Calculated properties

When Si on P's site in ZnIn2SnP4 (I-42m) is calculated with the study of a defect (r²SCAN, against HSE06's band edges), the E_form (mid-gap Fermi level, growth conditions favoring the defect) is 1.67 eV.
We ran the study of a defect (r²SCAN, against HSE06's band edges) on substitutional Mn on the Se site (Mn_Se) in TeSeO4 (Ima2, orthorhombic) and found that its E_form (mid-gap Fermi level, growth conditions favoring the defect) is 1.95 eV and its ΔHf of the defect at EF = E_VBM + Eg/2 on its energetically preferred site, in its most favorable growth limit is 1.95 eV.
We ran the study of a defect (r²SCAN, against HSE06's band edges, with one trapped carrier's self-interaction removed) on substitutional Rb on the Ba site (Rb_Ba) in Y2Ba2O5 (C2/m, monoclinic) and found that its E_form (mid-gap Fermi level, growth conditions favoring the defect) is -0.40 eV.
We ran the study of a defect (r²SCAN+rVV10, against HSE06's band edges) on Bi on Te's site in Zn5Te4Se (P3m1) and found that its E_form (mid-gap Fermi level, growth conditions favoring the defect) is 1.14 eV.